Simulation summary

r2SCAN+U+rVV10 predicts that CsCaMnBr5 (space group C2/c) has a nearest-neighbour bond length d(Mn–Br) of 2.51 Å, a nearest-neighbour bond length d(Ca–Br) of 2.76 Å and a nearest-neighbour bond length d(Cs–Br) of 3.49 Å.